Calculated properties

At the r2SCAN level, Nd2Ni2In in P4/mbm shows an atomic volume of 21.5 Å3/atom.
According to r²SCAN+rVV10, rhombohedral BiAlO3 has an atomic volume of 11.0 Å3/atom.
According to r2SCAN, ordered Mg0.8Cd0.2S in I-4m2 has an atomic volume of 23.2 Å3/atom.
At the r2SCAN level, Pr2Rh3Si in R-3m shows an atomic volume of 18.4 Å3/atom.